Computed values

r2SCAN molecular dynamics predicts that the recoil ejection of H from the surface of silicon (110) terminated by hydrogen on each top silicon atom, then given 3.2 more hydrogen atoms per nm² (single trajectory, topmost H bonded to 1 surface Si atom and given 4.327 eV of kinetic energy along the outward normal, 1.25 nm² supercell, T = 0 K) has a rise of the H (at 1.93 fs) of 0.54 Å, a rise of the H (at 4.21 fs) of 1.06 Å, a rise of the H (at 7.22 fs) of 1.55 Å, a rise of the H (at 11.19 fs) of 2.01 Å and a rise of the H (at 17.86 fs) of 2.55 Å.